Relaxed structures from a DFT study of Ge on Si's site near the interface of HfO2/SiO2 on Si(001)

They can include metastable forms and reference structures, such as a clean host or a free molecule. Learned potentials proposed many of the starting structures, and made any amorphous part.

A periodic cell (GeH4Hf33O130Si121, charge -2), relaxed in r2SCAN:
289
Lattice="10.8885 0 0 0 10.8885 0 1.0762 -0.3654 37.9438" pbc="T T T"
O 2.909 2.743 0.187
O 8.362 8.129 0.209
Si 9.516 9.275 0.221
Si 4.089 3.871 0.272
Si 2.048 7.045 0.335
Si 1.644 1.747 0.44
Si 4.151 9.391 0.384
Si 7.567 1.814 0.544
Si 7.246 6.982 0.481
Si 9.245 3.599 0.59
Si 0.302 8.165 1.508
Si 2.892 0.062 1.599
Si 5.741 2.808 1.637
Si 8.557 0.041 1.684
Si 3.089 5.487 1.7
Si 5.689 8.221 1.724
Si 8.368 5.404 1.781
Si 0.157 2.796 1.861
Si 4.34 1.399 2.953
Si 9.848 6.821 2.972
Si 1.589 9.546 2.974
Si 7.1 9.602 3.018
Si 6.989 4.129 3.145
Si 1.627 4.19 3.06
Si 4.4 6.832 3.108
Si 9.84 1.317 3.181
Si 8.472 8.198 4.343
Si 5.702 0.059 4.361
Si 8.412 2.736 4.425
Si 2.999 2.767 4.355
Si 0.281 5.527 4.423
Si 2.977 8.22 4.366
Si 0.327 -0.025 4.47
Si 5.711 5.501 4.514
Si 4.356 9.578 5.738
Si 1.677 1.403 5.766
Si 7.047 1.397 5.766
Si 4.32 4.115 5.782
Si 9.802 4.125 5.753
Si 1.636 6.883 5.764
Si 7.128 6.871 5.782
Si 9.805 9.529 5.773
Si 8.438 0.036 7.09
Si 3.029 0.056 7.137
Si 0.287 2.765 7.107
Si 5.709 2.77 7.122
Si 2.982 5.513 7.113
Si 8.466 5.488 7.142
Si 0.282 8.2 7.146
Si 5.737 8.233 7.113
Si 4.385 1.424 8.506
Si 9.793 1.4 8.455
Si 7.076 4.122 8.481
Si 1.631 4.158 8.467
Si 9.822 6.846 8.514
Si 4.37 6.854 8.467
Si 1.653 9.571 8.482
Si 7.105 9.591 8.479
Si 11.144 0.029 9.808
Si 5.778 0.076 9.844
Si 3.025 2.838 9.813
Si 8.432 2.75 9.836
Si 5.726 5.497 9.836
Si 3.036 8.225 9.843
Si 8.454 8.226 9.848
Si 0.284 5.483 9.869
Si 1.632 1.444 11.059
Si 9.762 4.127 11.192
Si 4.386 4.164 11.245
Si 1.666 6.86 11.198
Si 7.079 6.867 11.187
Si 4.448 9.589 11.176
Si 9.799 9.58 11.239
Si 7.109 1.408 11.271
Si 3.061 0.157 12.361
Si 11.142 2.712 12.449
Si 5.756 2.805 12.622
Si 8.41 5.514 12.557
Si 3.044 5.567 12.599
Si 5.797 8.239 12.601
Si 11.196 8.212 12.558
Si 8.433 0.008 12.666
Si 1.62 4.093 13.735
Si 1.764 9.668 13.686
Si 4.373 1.39 13.893
Si 9.843 1.38 13.935
Si 9.822 6.842 13.914
Si 7.057 4.204 14.014
Si 4.36 6.99 14.004
Si 7.15 9.513 14.131
Si 0.643 0.222 15.116
Si 2.722 2.563 15.086
Si 10.993 5.204 15.09
Si 3.461 8.905 15.11
Si 8.727 3.017 15.184
Si 5.263 10.496 15.153
Si 5.896 5.848 15.343
Si 8.368 7.857 15.482
O 1.656 1.421 15.559
O 9.871 4.114 15.637
O 7.137 6.823 15.768
H 0.855 5.835 16.19
O 3.141 3.329 16.443
O 8.052 2.294 16.473
O 11.31 10.243 16.48
H 5.485 0.008 16.57
O 2.812 8.924 16.619
O 5.077 5.557 16.717
O 9.096 8.063 16.928
Si 1.465 9.383 17.419
O 0.719 8.007 17.763
O 6.577 3.888 17.903
Si 7.814 2.849 17.999
Si 2.627 3.412 17.994
O 1.12 4.035 18.048
O 10.111 5.888 18.111
Si 10.099 7.513 18.128
Si 5.319 4.865 18.174
O 9.268 3.437 18.396
O 2.589 1.921 18.586
O 3.879 4.246 18.651
Si 10.542 4.427 18.729
O 1.909 10.265 18.683
O 7.229 1.674 18.906
O 5.827 5.913 19.296
Si 1.926 0.779 19.524
O 9.757 8.123 19.574
O 11.274 1.196 19.834
O 6.359 10.229 19.812
Si 7.263 0.661 20.174
O 8.853 0.319 20.298
O 10.729 4.413 20.292
Si 6.421 5.661 20.811
O 2.783 0.621 20.856
O 7.795 4.842 20.874
Si 10.136 1.011 20.964
Ge 10.269 7.263 21.143
Hf 5.656 9.094 21.246
O 6.643 7.2 21.394
O 6.723 1.287 21.548
O 3.872 8.201 21.464
O 5.234 4.841 21.57
O 2.787 5.837 21.65
O 9.804 2.386 21.8
O 1.178 7.995 21.787
Hf 9.536 4.504 21.915
Si 2.658 7.375 22.148
O 10.658 0.145 22.226
O 2.996 3.243 22.163
Si 3.772 4.649 22.201
O 9.571 8.477 22.379
O 7.103 9.574 22.552
O 4.748 10.431 22.569
Hf 3.085 1.042 22.76
O 11.22 4.874 23.132
O 8.85 6.078 23.094
Hf 7.719 7.741 23.253
Hf 11.234 9.378 23.3
O 2.269 10.005 23.305
Hf 6.467 0.577 23.437
O 1.404 1.899 23.446
O 4.824 1.911 23.683
Hf 10.228 1.747 23.828
O 3.74 4.857 23.848
O 2.911 7.481 23.799
O 9.128 3.692 23.947
O 8.248 1.348 23.984
O 6.619 4.746 24.041
O 5.652 7.562 23.985
Hf 1.789 3.862 24.124
Hf 4.146 9.197 24.176
O 11.239 7.762 24.647
Hf 10.179 6 24.708
O 10.589 -0.164 24.763
Hf 7.484 3.287 25.007
Hf 5.245 5.798 25.002
O 8.55 7.705 25.028
O 5.951 10.025 24.955
O 3.505 0.274 25.1
O 11.067 2.986 25.282
O 1.2 5.446 25.453
O 6.49 1.518 25.585
Hf 4.471 2.133 25.702
O 2.671 2.985 25.813
Hf 2.016 7.247 25.905
O 3.554 8.706 26.05
O 5.466 3.901 26.151
O 3.677 6.021 26.39
O 6.608 6.26 26.494
O 9.576 5.935 26.608
Hf 6.691 -0.255 26.749
O 8.509 9.814 26.651
O 1.14 9.093 26.846
Hf 10.43 10.452 26.773
O 7.905 3.653 26.945
Hf 2.926 10.426 26.927
O 1.396 0.761 26.978
Hf 8.15 7.594 26.96
O 9.869 1.47 27.056
Hf 0.891 2.701 27.113
O 4.612 0.813 27.389
O 6.386 8.795 27.622
Hf 6.432 4.795 27.949
O 1.818 6.855 28
O 9.88 7.87 28.081
O 7.184 1.075 28.247
O 10.339 3.869 28.227
O 2.21 3.775 28.259
Hf 8.805 2.457 28.389
Hf 3.301 5.494 28.378
O 4.809 3.613 28.676
Hf 9.889 5.799 28.741
O 7.955 6.052 28.677
O 5.112 6.367 28.861
Hf 11.66 8.473 28.938
O 2.728 9.588 28.859
O 10.572 10.303 28.902
Hf 5.517 1.776 29.255
O 0.906 1.871 29.449
Hf 5.653 8.293 29.421
O 7.249 3.406 29.464
O 5.283 10.423 29.739
O 3.637 1.42 29.96
Hf 2.382 3.003 30.139
O 11.025 6.911 30.129
O 9.23 1.824 30.311
O 2.794 5.166 30.325
O 7.3 8.198 30.378
Hf 3.442 10.282 30.549
Hf 10.867 0.478 30.586
O 9.526 4.584 30.791
O 0.983 9.322 30.871
O 4.315 8.417 30.952
O 5.859 2.367 31.3
Hf 7.915 3.186 31.401
O 1.896 0.769 31.697
O 1.092 3.656 31.673
Si 7.687 8.397 31.928
O 3.562 3.421 31.996
Si 10.598 4.447 31.975
O 7.064 4.879 32.109
Hf 11.153 7.827 32.084
O 9.154 7.847 32.183
O 9.883 0.04 32.311
O 2.372 7.205 32.316
O 7.444 9.939 32.342
Hf 2.517 5.18 32.401
Si 4.815 2.577 32.526
O 11.228 5.784 32.618
O 7.842 1.696 32.719
O 6.505 7.567 32.779
O 3.237 9.82 32.802
Si 8.416 0.215 32.948
O 4.187 1.163 33.015
O 4.725 5.927 32.963
Hf 4.051 7.934 32.98
Si 2.717 0.443 33.062
O 9.819 3.545 33.119
Si 6.372 5.914 33.096
O 5.423 3.313 33.862
O 11.201 8.674 33.911
O 1.907 0.742 34.403
O 2.428 5.164 34.403
O 7.184 5.815 34.525
O 8.269 0.026 34.585
Si 10.005 3.419 34.758
O 3.417 7.588 34.862
O 11.523 2.876 35.152
O 8.821 2.486 35.316
O 9.635 4.889 35.323
O 9.262 7.447 35.259
Si 10.771 8.104 35.333
O 3.493 2.53 35.404
Si 5.119 2.788 35.376
Si 2.437 6.41 35.419
O 6.212 1.568 35.549
Si 1.965 1.942 35.487
Si 8.487 6.042 35.469
Si 7.824 1.225 35.563
O 11.821 6.945 35.754
O 5.464 3.807 36.618
O 10.832 9.21 36.574
O 2.877 5.858 36.905
O 1.882 1.263 36.968
O 7.874 6 36.987
O 8.156 0.767 37.081
H 5.873 9.598 37.119
H 10.836 3.688 37.23
O 4.151 7.882 37.864

A periodic cell (GeH4Hf33O130Si121, charge -2), relaxed in r2SCAN:
289
Lattice="10.8885 0 0 0 10.8885 0 1.0762 -0.3654 37.9438" pbc="T T T"
O 2.886 2.735 0.189
O 8.336 8.124 0.216
Si 9.493 9.266 0.226
Si 4.067 3.861 0.276
Si 2.025 7.034 0.335
Si 1.621 1.737 0.43
Si 4.124 9.384 0.389
Si 7.543 1.801 0.542
Si 7.223 6.973 0.48
Si 9.216 3.586 0.59
Si 0.274 8.147 1.51
Si 2.86 0.051 1.6
Si 5.713 2.789 1.637
Si 8.525 0.027 1.687
Si 3.059 5.473 1.701
Si 5.658 8.205 1.723
Si 8.337 5.39 1.781
Si 0.128 2.777 1.855
Si 4.306 1.385 2.954
Si 9.815 6.804 2.972
Si 1.556 9.532 2.974
Si 7.066 9.587 3.017
Si 6.957 4.112 3.144
Si 1.593 4.173 3.056
Si 4.367 6.817 3.109
Si 9.808 1.302 3.181
Si 8.434 8.179 4.34
Si 5.664 0.039 4.361
Si 2.961 2.749 4.353
Si 8.376 2.717 4.426
Si 0.244 5.506 4.421
Si 2.939 8.201 4.367
Si 5.673 5.481 4.512
Si 0.288 10.844 4.47
Si 4.315 9.558 5.739
Si 1.636 1.384 5.764
Si 7.007 1.376 5.765
Si 4.279 4.096 5.78
Si 9.763 4.106 5.753
Si 1.595 6.862 5.763
Si 7.088 6.852 5.779
Si 9.763 9.509 5.77
Si 2.983 0.034 7.136
Si 8.393 0.011 7.089
Si 0.244 2.743 7.107
Si 5.663 2.746 7.119
Si 2.937 5.489 7.112
Si 8.421 5.466 7.139
Si 0.234 8.177 7.143
Si 5.692 8.208 7.112
Si 4.337 1.4 8.505
Si 9.746 1.376 8.451
Si 1.587 4.134 8.468
Si 7.028 4.1 8.475
Si 4.323 6.829 8.466
Si 9.772 6.824 8.514
Si 1.6 9.548 8.476
Si 7.056 9.566 8.479
Si 5.723 0.047 9.844
Si 11.091 0.004 9.807
Si 8.378 2.723 9.827
Si 2.977 2.808 9.818
Si 5.675 5.465 9.835
Si 2.981 8.201 9.833
Si 11.122 5.458 9.864
Si 8.397 8.199 9.851
Si 1.581 1.412 11.062
Si 9.711 4.095 11.178
Si 1.614 6.837 11.188
Si 7.019 6.836 11.189
Si 4.381 9.564 11.173
Si 9.739 9.561 11.236
Si 7.051 1.385 11.265
Si 4.342 4.129 11.251
Si 3.004 0.128 12.379
Si 11.083 2.681 12.441
Si 8.356 5.471 12.543
Si 11.143 8.195 12.543
Si 5.701 2.76 12.64
Si 2.987 5.535 12.586
Si 5.71 8.201 12.593
Si 8.365 -0.01 12.663
Si 1.563 4.065 13.716
Si 1.697 9.644 13.699
Si 4.302 1.358 13.928
Si 9.783 1.358 13.934
Si 9.764 6.819 13.875
Si 7.018 4.16 14.017
Si 4.279 6.948 14.011
Si 7.041 9.502 14.1
Si 0.577 0.208 15.124
Si 2.649 2.557 15.108
Si 10.963 5.211 15.066
Si 8.715 3.01 15.201
Si 3.339 8.831 15.154
Si 5.154 10.438 15.192
Si 5.84 5.799 15.32
Si 8.271 7.851 15.379
O 1.588 1.407 15.581
O 9.868 4.103 15.627
O 7.071 6.798 15.703
H 0.874 5.85 16.13
O 8.11 2.313 16.534
O 3.051 3.357 16.452
O 11.213 10.232 16.485
H 5.426 -0.048 16.6
O 2.602 8.753 16.628
O 5.085 5.499 16.724
O 8.998 8.094 16.814
Si 1.331 9.372 17.458
O 10.034 5.859 17.875
Si 2.613 3.437 18.027
O 6.598 3.857 17.963
O 11.353 8.122 17.984
Si 7.865 2.855 18.061
O 1.116 4.078 18.149
Si 9.859 7.457 18.061
Si 5.34 4.847 18.195
O 9.307 3.448 18.518
O 2.6 1.943 18.605
O 1.909 10.306 18.628
O 3.891 4.244 18.662
Si 10.521 4.542 18.727
O 7.324 1.644 18.942
O 5.856 5.91 19.295
Si 1.941 0.786 19.527
O 9.197 7.792 19.494
O 11.294 1.238 19.84
O 6.416 10.227 19.854
Si 7.3 0.663 20.228
O 10.666 4.87 20.272
O 8.903 0.31 20.412
Ge 10.234 8.886 20.563
Si 6.458 5.65 20.809
O 2.787 0.591 20.86
O 7.82 4.821 20.899
Si 10.21 1.057 21.023
Hf 5.679 9.098 21.294
O 6.66 7.19 21.394
O 6.751 1.323 21.571
O 5.292 4.793 21.552
O 3.91 8.216 21.565
O 2.878 5.829 21.682
O 9.89 2.454 21.807
Hf 9.584 4.535 21.901
O 1.238 7.939 21.974
O 3.064 3.211 22.136
Si 3.838 4.616 22.197
Si 2.705 7.347 22.231
O 10.762 0.223 22.29
O 9.556 8.7 22.279
O 7.139 9.594 22.568
O 4.799 10.474 22.589
Hf 3.147 1.048 22.765
O 9.182 6.25 22.849
O 11.328 4.789 23.103
Hf 7.841 7.733 23.134
Hf 11.328 9.323 23.328
O 2.329 10.018 23.361
Hf 6.527 0.614 23.474
O 1.491 1.907 23.498
O 4.894 1.941 23.697
O 3.834 4.807 23.846
O 8.293 1.539 23.927
Hf 10.316 1.756 23.883
O 3.018 7.432 23.89
O 5.705 7.642 23.942
O 9.201 3.914 24.044
O 6.762 4.965 23.999
Hf 1.876 3.86 24.148
Hf 4.211 9.209 24.191
Hf 10.242 5.927 24.66
O 11.274 7.782 24.684
O 10.622 -0.124 24.777
Hf 5.285 5.892 24.95
O 8.572 7.608 24.945
Hf 7.505 3.391 24.975
O 5.999 10.065 24.969
O 3.572 0.313 25.12
O 11.132 2.992 25.312
O 1.254 5.46 25.431
O 6.575 1.543 25.587
Hf 4.543 2.158 25.719
O 2.741 2.997 25.869
Hf 2.064 7.262 25.917
O 5.57 3.949 26.025
O 3.615 8.727 26.073
O 3.731 6.021 26.4
O 6.625 6.313 26.481
O 9.636 5.952 26.583
O 8.561 9.795 26.586
Hf 6.753 -0.239 26.757
Hf 10.478 10.451 26.777
O 7.953 3.68 26.924
Hf 8.215 7.596 26.897
O 1.202 9.11 26.857
Hf 2.985 10.448 26.933
O 1.439 0.762 26.985
O 9.91 1.47 27.07
Hf 0.946 2.698 27.148
O 4.684 0.826 27.396
O 6.454 8.815 27.628
Hf 6.482 4.831 27.898
O 1.865 6.86 28.016
O 9.936 7.892 28.051
O 10.381 3.889 28.226
O 7.242 1.086 28.252
O 2.245 3.783 28.296
Hf 8.846 2.483 28.38
Hf 3.349 5.495 28.378
O 4.872 3.62 28.55
O 8.001 6.076 28.639
Hf 9.934 5.824 28.713
O 5.155 6.375 28.866
Hf 11.7 8.489 28.944
O 2.763 9.619 28.879
O 10.595 10.312 28.902
Hf 5.566 1.81 29.23
O 0.926 1.876 29.436
O 7.273 3.425 29.448
Hf 5.702 8.297 29.41
O 5.341 10.446 29.736
O 3.685 1.457 29.944
O 11.049 6.927 30.126
Hf 2.39 2.999 30.167
O 9.258 1.847 30.305
O 2.859 5.151 30.339
O 7.336 8.186 30.385
Hf 3.515 10.314 30.544
Hf 10.887 0.485 30.584
O 9.536 4.607 30.787
O 4.365 8.439 30.95
O 0.974 9.341 30.88
O 5.866 2.418 31.286
Hf 7.931 3.208 31.387
O 1.931 0.804 31.675
O 1.093 3.676 31.673
Si 7.702 8.402 31.935
O 3.551 3.412 32.034
Si 10.601 4.47 31.975
O 7.079 4.898 32.103
Hf 11.163 7.844 32.087
O 9.167 7.854 32.205
O 9.895 0.061 32.309
O 2.387 7.219 32.3
O 7.458 9.95 32.33
Hf 2.527 5.193 32.399
Si 4.832 2.59 32.526
O 11.238 5.801 32.622
O 7.843 1.709 32.699
O 6.516 7.581 32.788
O 3.246 9.832 32.787
Si 8.423 0.231 32.934
Si 2.741 0.459 33.045
O 4.225 1.157 32.999
O 4.734 5.937 32.958
Hf 4.064 7.946 32.969
O 9.82 3.563 33.116
Si 6.381 5.925 33.093
O 5.437 3.323 33.866
O 11.21 8.686 33.918
O 1.92 0.759 34.379
O 2.437 5.173 34.401
O 7.187 5.818 34.524
O 8.27 0.038 34.571
Si 10.005 3.427 34.753
O 3.425 7.596 34.856
O 11.524 2.882 35.146
O 8.821 2.493 35.312
O 9.639 4.894 35.328
O 9.265 7.449 35.263
Si 10.773 8.109 35.335
O 3.496 2.535 35.399
Si 5.121 2.793 35.375
Si 2.444 6.42 35.413
O 6.213 1.573 35.548
Si 1.967 1.949 35.473
Si 8.488 6.044 35.468
Si 7.824 1.231 35.554
O 11.829 6.955 35.755
O 5.456 3.803 36.628
O 10.82 9.207 36.584
O 2.874 5.854 36.899
O 1.874 1.261 36.951
O 7.864 5.996 36.982
O 8.152 0.763 37.071
H 5.848 9.593 37.125
H 10.808 3.67 37.228
O 4.122 7.878 37.873

A periodic cell (GeH4Hf33O130Si121), relaxed in r2SCAN:
289
Lattice="10.8885 0 0 0 10.8885 0 1.0762 -0.3654 37.9438" pbc="T T T"
O 2.859 2.732 0.131
O 8.322 8.114 0.185
Si 4.038 3.858 0.276
Si 9.465 9.27 0.251
Si 1.595 1.736 0.406
Si 2.007 7.048 0.363
Si 4.106 9.388 0.4
Si 7.203 6.973 0.483
Si 7.515 1.799 0.553
Si 9.186 3.579 0.589
Si 0.246 8.148 1.528
Si 2.829 0.052 1.596
Si 5.679 2.781 1.638
Si 8.488 0.021 1.7
Si 3.032 5.464 1.708
Si 5.635 8.197 1.727
Si 0.104 2.766 1.841
Si 8.311 5.384 1.781
Si 4.274 1.377 2.959
Si 9.788 6.793 2.981
Si 1.533 9.531 2.983
Si 7.037 9.574 3.03
Si 6.93 4.103 3.144
Si 1.564 4.159 3.056
Si 4.346 6.805 3.114
Si 9.787 1.295 3.18
Si 5.631 0.026 4.367
Si 2.931 2.736 4.359
Si 8.351 2.705 4.426
Si 0.216 5.489 4.425
Si 2.914 8.188 4.371
Si 8.406 8.165 4.351
Si 5.647 5.466 4.519
Si 0.259 10.835 4.478
Si 4.287 9.541 5.748
Si 1.609 1.37 5.772
Si 6.982 1.36 5.767
Si 4.252 4.079 5.786
Si 9.735 4.09 5.76
Si 1.569 6.844 5.767
Si 7.061 6.835 5.788
Si 9.735 9.494 5.778
Si 2.952 0.015 7.145
Si 8.361 -0.009 7.097
Si 0.215 2.725 7.116
Si 5.636 2.726 7.123
Si 8.393 5.447 7.147
Si 2.909 5.467 7.119
Si 0.204 8.155 7.148
Si 5.663 8.187 7.121
Si 4.314 1.376 8.511
Si 9.717 1.354 8.458
Si 1.562 4.11 8.479
Si 6.999 4.078 8.481
Si 4.295 6.804 8.475
Si 9.744 6.803 8.524
Si 1.569 9.525 8.482
Si 7.027 9.542 8.491
Si 11.057 -0.025 9.814
Si 8.346 2.698 9.832
Si 2.953 2.779 9.828
Si 5.645 5.439 9.845
Si 2.95 8.175 9.838
Si 5.691 0.02 9.857
Si 11.096 5.436 9.872
Si 8.366 8.171 9.865
Si 1.56 1.372 11.066
Si 9.683 4.068 11.179
Si 1.587 6.814 11.202
Si 6.984 6.806 11.207
Si 4.347 9.53 11.184
Si 7.026 1.356 11.273
Si 4.317 4.099 11.263
Si 9.707 9.532 11.252
Si 2.963 0.078 12.398
Si 11.058 2.646 12.428
Si 8.331 5.439 12.551
Si 2.963 5.509 12.595
Si 5.67 8.172 12.613
Si 11.113 8.168 12.56
Si 8.33 -0.041 12.679
Si 5.676 2.721 12.65
Si 1.531 4.032 13.703
Si 1.663 9.6 13.746
Si 4.277 1.306 13.928
Si 9.78 1.316 13.927
Si 9.731 6.792 13.888
Si 7.008 4.112 14.027
Si 4.248 6.913 14.041
Si 6.994 9.477 14.123
Si 2.624 2.513 15.068
Si 10.936 5.176 15.057
Si 0.555 0.179 15.166
Si 8.725 2.962 15.19
Si 3.277 8.77 15.221
Si 5.097 10.392 15.232
Si 5.844 5.763 15.307
Si 8.238 7.834 15.388
O 1.565 1.387 15.607
O 9.848 4.076 15.67
O 7.06 6.763 15.747
H 0.844 5.815 16.127
O 3.053 3.324 16.412
O 8.177 2.195 16.527
H 5.383 -0.067 16.632
O 11.202 10.251 16.572
O 5.105 5.424 16.722
O 2.495 8.657 16.692
O 8.962 8.105 16.841
Si 1.285 9.362 17.541
O 6.495 3.596 17.895
O 10.038 5.904 17.925
Si 7.862 2.738 18.019
Si 2.593 3.38 17.963
O 1.074 3.984 18.092
Si 5.313 4.674 18.13
Si 9.787 7.496 18.103
O 11.222 8.236 18.213
O 9.235 3.475 18.515
O 2.669 1.897 18.579
O 3.834 4.207 18.639
Si 10.503 4.512 18.638
O 1.957 10.259 18.709
O 7.424 1.535 18.983
O 5.928 5.611 19.301
Si 2.056 0.762 19.538
O 8.893 7.729 19.468
O 11.442 1.279 19.904
O 6.652 10.104 20.01
O 10.708 4.815 20.206
Si 7.507 0.588 20.275
O 9.1 0.295 20.461
Si 6.399 5.241 20.808
O 2.919 0.592 20.89
Si 10.374 1.058 21.071
O 7.845 4.585 21.069
Ge 9.221 8.059 21.144
Hf 5.988 8.848 21.355
O 10.514 9.073 21.436
O 5.306 4.21 21.457
O 6.427 6.724 21.502
O 7.046 1.254 21.663
O 3.257 5.782 21.676
Hf 9.726 4.497 21.828
O 10.026 2.456 21.896
O 4.137 8.255 21.906
O 2.879 3.159 22.17
Si 3.903 4.393 22.205
O 9.357 6.605 22.165
O 1.535 7.691 22.194
O 7.836 8.677 22.152
O 11.009 0.321 22.37
Si 3.008 7.202 22.394
O 5.332 10.341 22.596
Hf 3.166 1.058 22.796
Hf 0.694 9.266 23.126
O 11.297 4.824 23.15
O 2.562 9.98 23.305
Hf 7.585 6.683 23.359
Hf 6.573 0.876 23.556
O 4.908 2 23.613
O 1.596 1.836 23.733
O 6.472 5.051 23.828
O 3.842 4.629 23.862
Hf 10.432 1.57 23.977
O 8.405 2.008 24.013
O 8.861 4.883 23.968
O 5.87 7.651 24.048
O 3.345 7.231 24.068
Hf 1.851 3.848 24.182
Hf 4.426 9.225 24.15
Hf 10.43 6.061 24.73
O 11.454 7.863 24.67
O 10.633 10.628 24.747
O 8.727 7.484 24.814
O 6.223 10.166 24.897
Hf 7.503 3.636 25.015
Hf 5.038 5.953 24.996
O 3.719 0.354 25.066
O 11.009 3.097 25.271
O 1.379 5.507 25.465
O 6.584 1.69 25.564
Hf 4.545 2.225 25.741
O 2.719 3.032 25.91
O 5.589 4.037 25.933
Hf 2.148 7.338 26.019
O 3.711 8.793 26.049
O 6.696 6.297 26.334
O 3.755 6.044 26.518
O 8.6 9.79 26.539
O 9.798 6.02 26.613
Hf 6.816 -0.225 26.766
Hf 8.297 7.608 26.803
Hf 10.519 10.44 26.797
O 1.455 0.795 26.857
O 7.995 3.777 26.91
O 1.277 9.139 26.881
Hf 3.018 10.495 26.92
O 9.922 1.473 27.037
Hf 0.938 2.734 27.167
O 4.693 0.902 27.363
O 6.489 8.835 27.566
Hf 6.508 4.932 27.897
O 9.97 7.964 28.036
O 1.939 6.92 28.079
O 7.267 1.147 28.202
O 10.388 3.93 28.208
O 2.239 3.809 28.327
Hf 8.874 2.513 28.382
O 4.904 3.677 28.449
Hf 3.375 5.49 28.499
O 8.024 6.185 28.554
Hf 9.958 5.871 28.755
O 5.222 6.402 28.855
O 2.769 9.739 28.877
O 10.617 10.353 28.881
Hf 0.831 8.53 28.986
Hf 5.596 1.894 29.212
O 0.922 1.885 29.353
O 7.295 3.486 29.408
Hf 5.759 8.344 29.395
O 5.408 10.502 29.672
O 3.724 1.523 29.901
O 11.069 6.95 30.12
Hf 2.354 2.985 30.207
O 9.276 1.898 30.277
O 2.906 5.127 30.387
O 7.375 8.213 30.372
Hf 3.605 10.38 30.531
Hf 10.895 0.508 30.591
O 9.533 4.681 30.744
O 4.398 8.485 30.895
O 0.915 9.377 30.893
O 5.846 2.518 31.242
Hf 7.924 3.26 31.398
O 1.94 0.873 31.609
O 1.05 3.704 31.657
Si 7.705 8.416 31.94
Si 10.571 4.519 31.962
O 3.496 3.393 32.077
O 7.066 4.943 32.075
Hf 11.158 7.881 32.142
O 9.166 7.856 32.204
O 9.875 0.107 32.279
O 2.388 7.225 32.262
O 7.455 9.965 32.308
Si 4.826 2.61 32.516
Hf 2.508 5.198 32.463
O 7.801 1.72 32.629
O 11.229 5.828 32.629
O 3.202 9.849 32.704
O 6.495 7.603 32.761
Si 8.4 0.259 32.92
O 4.254 1.126 32.884
O 4.717 5.956 32.946
Si 2.739 0.487 32.997
Hf 4.048 7.965 32.963
O 9.751 3.604 33.064
Si 6.367 5.95 33.093
O 5.436 3.325 33.849
O 11.189 8.732 33.932
O 1.915 0.788 34.316
O 2.43 5.207 34.424
O 8.252 0.074 34.543
O 7.177 5.844 34.506
Si 9.973 3.448 34.725
O 3.406 7.626 34.82
O 11.498 2.893 35.065
O 9.248 7.474 35.239
O 3.478 2.548 35.327
O 8.778 2.519 35.254
O 9.629 4.922 35.28
Si 1.946 1.968 35.44
Si 5.105 2.805 35.375
Si 2.432 6.461 35.442
Si 10.746 8.146 35.36
O 6.189 1.576 35.522
Si 8.476 6.068 35.469
Si 7.802 1.249 35.555
O 11.813 6.988 35.731
O 5.434 3.813 36.616
O 10.798 9.231 36.6
O 1.853 1.277 36.904
O 2.86 5.888 36.904
O 7.854 5.998 36.969
O 8.152 0.783 37.053
H 5.832 9.593 37.133
H 10.749 3.637 37.204
O 4.101 7.886 37.87
